DFT results

r²SCAN gives the (100) face of LaSnSe [P4/nmm] (t_film = 16.7 Å) a work function of 3.66 eV.
TASK predicts that Cd substituting for In (6-fold site) in Ba2In2O5 [Pmm2] (25% Cd) (remark: doubtful) has a net spin moment of the cell of 0.375 μB and a largest spin moment on one atom of 0.080 μB.
LDA predicts that Cu2InAlTe4 [I-42m] has a formation energy of -0.26 eV/atom.
rVV10 gives a neutral tellurium-site vacancy (V_{Te}) (site 4 of 4) in ordered PbSe0.375Te0.625 [P-4m2] (32-atom host supercell) a net spin moment of the cell of 0.008 μB and a largest spin moment on one atom of 0.001 μB.